First-principles data

HSE gives InZrF7 (space group #14) a calculated least direct gap of 8.18 eV.

r²SCAN predicts that Ti2CrB6 (space group P6/mmm) has a net moment of 0.22 μB/atom.

RPBE gives a (10-11)-oriented Mo3Te3I surface (space group #148) an adsorption energy of H by RPBE of 0.29 eV, an adsorption energy of OH by RPBE of 0.32 eV and an adsorption energy of H less that of OH by RPBE of -0.04 eV.

r²SCAN gives Mg26ZnS27 (space group #216) a bulk modulus of 60 GPa.

a search for hops corrected in HSE06 (with a learned potential, which alone relaxed some or all structures) predicts that Li5AlF8 (space group P4332) (ion: Li, by: vacancy, directions: 3) has a migration barrier for Li by vacancies in all three directions, by HSE06 of 0.17 eV.

r2SCAN+rVV10 gives Ag2HfI2Cl4 (space group #13) a net moment of 0.00 μB/atom.

HSE predicts that FeAlCr2O6 (space group #146) has a calculated least direct gap of 3.56 eV, a density of 4.98 g/cm³ and an energy above competing phases of 22 meV/atom.

r2SCAN+U gives La15Cu16GaO48 (space group #8) a volume of 11.6 Å³/atom.

r2SCAN+rVV10 predicts that a (0001)-oriented HgCd2F6 surface (space group #164) has a surface energy of 0.55 J/m2.

r2SCAN+rVV10 predicts that the (201) surface plane of Ag2CdO(CO3) (space group #51) has an ionization energy of 5.61 eV.

r²SCAN predicts that Mn2Co2GeSi (space group P21/m) has a largest atomic moment of 3.45 μB, a magnetisation of 1.24 T, a size of the spin polarisation at Fermi level of 72 % and a lead of parallel spins over the best other order of 33 meV per magnetic atom.

vdW-DF-cx gives Hf2CBi2 (space group #166) an energy of formation of -0.62 eV/atom.

r²SCAN predicts that a (100)-oriented CaIr2Si2 surface (space group #62) has a work function of 3.13 eV.

r²SCAN predicts that the (10-11) surface of Hf3Mo2Si3 (space group P63/mcm) has a surface energy of 2.40 J/m2.

r²SCAN gives Va_O^× in Ba2HfTiO6 (space group #225) a change of the net moment by a vacancy of 1.82 μB.

r2SCAN+rVV10 gives Bi2ZnO4 (space group #135) a net moment of 0.00 μB/atom.